Calculated properties

When orthorhombic tridymite (SiO2) (C222_1, orthorhombic) (+2% biaxial strain in the (001) plane, other dimensions held) is calculated with PBE+D3(BJ), the strain energy Es is 2.669 meV atom⁻¹ and the ⟨σ∥⟩ (tension positive) is 1.532 GPa. We ran PBEsol on ZnAl2S2Se2 (Cmm2) (remark: doubtful: it includes the strain energy of another functional's geometry) and found that its E_form is -0.89 eV/atom.